Simulation summary

DFT-PBE predicts that the (100) face of Cu$_{3}$InO$_{2}$ (space group P2) (t$_{film}$ = 4.6 Å) has an average nearest-neighbor distance of 1.931 angstrom, a distance between the top and bottom atomic planes of the slab of 3.003 angstrom and a minimum atomic pair distance r$_{min}$ of 1.839 angstrom.

DFT (r2SCAN) gives Ga$_{3}$In$_{3}$AsP$_{5}$ (space group Cm) (remark: doubtful: it includes the strain energy of another functional's geometry) a ΔH$_{f}$ of -0.40 eV per atom.

PET-OMat-S (machine-learned potential) predicts that the (111) surface of K2MoCl6 (space group Fm-3m) (5.6 Å film) has a surface energy γ of 0.04 J/m2.

DFT (LDA) predicts that $\mathrm{Zn_{Ag}}$ in AgI (space group Fm$\bar{3}$m) (sublattice concentration 1/16) has an energy of substitution of 0.02 eV.

DFT-PBE gives CSiO$_{4}$ (space group P321) a density of 2.481 g/cm³, an average nearest-neighbor distance of 1.484 angstrom, a unit-cell parameter a of 4.470 angstrom, a lattice parameter c of 8.050 angstrom and a mean interatomic distance between carbon and its 4 nearest neighbouring atoms of 1.430 angstrom.

DFT-PBE predicts that CuNiCo$_{2}$ (space group I4/mmm) has an electronic density of states near the Fermi level (within about 0.2 eV) of 1.142 states/eV per atom, an average band velocity magnitude at E$_{F}$ of 2.669 10⁵ m/s, an electron spin polarization in an energy window around E$_{F}$ of -72.38 % and a highest spin magnetic moment among all atomic sites of 1.647 Bohr magnetons.

rev-vdW-DF2 predicts that a free-standing 2D crystal of PtHfS$_{2}$Se$_{2}$ (space group Pm) (1-layer slab) (remark: doubtful) has an electron affinity of 5.36 eV.

DFT-PBE predicts that Zn$_{2}$CaSb$_{2}$ (space group P$\bar{3}$m1) has an electronic density of states near the Fermi level (within about 0.4 eV) of 0.063 states/eV per atom.

hybrid DFT (HSE06) predicts that a free-standing 2D crystal of Cr$_{2}$AsPS$_{8}$ has a VBM depth below vacuum of 6.73 eV.

DFT (r2SCAN) gives $\mathrm{V_{In}}$[0] (4-fold site) in AlInO$_{3}$ (space group Cm) (30-atom cell, μ$_{i}$ = μ$_{i}$(pure element)) a defect formation enthalpy ΔH$_{f}$ of 7.45 eV.

EAM (force field) gives Fe2Co6PdPtNi6 (space group I-42m) a transverse wave speed c$_{T}$ in a polycrystalline solid of 2.447 km s⁻¹ and a Debye characteristic temperature from elastic data of 362.8 K.

DFT (r2SCAN) gives ZB GaAs a highest zone-center phonon frequency of the computed cell of 270.1 cm-1.

PET-OMat-S (machine-learned potential) gives the (100) surface of IrPd2NiGe2 (space group P4/nmm) (5.6 Å film) a surface energy γ of 1.31 J/m2.

PET-MAD-S 1.6 (machine-learned potential) gives a neutral Ta interstitial in TaCoSb (space group F-43m) (24-atom cell, from the pure elements) a defect formation enthalpy ΔH$_{f}$ of 3.24 eV.

DFT-PBE gives WGeSi (space group Cmcm) an electronic density of states near the Fermi level (within about 0.4 eV) of 0.200 states/eV per atom.

vdW-DF predicts that W$_{2}$NbS$_{6}$ (space group Cm) has a calculated band-gap energy of 0.00 eV.